First-principles data

* Co3Ga2Ge [Cmmm], single iron impurity atom: r2SCAN meta-GGA (remark: it replaces Ge) solution energy referenced to the solute chemical potential at saturation -0.35 eV, ΔV -1.1 Å³ per solute atom, impurity moment μ_imp 3.1 Bohr magnetons
* zinc blende InAs: r²SCAN+rVV10 energy above the hull (EAH) 0.0 meV/atom, cohesive energy of the solid 3.21 eV atom⁻¹, D_calc 5.60 g/cc [measured: cohesive energy 549 kJ/mol, or 2.85 eV per atom (zinc blende), density 5.66 g/cm³ (300 K)]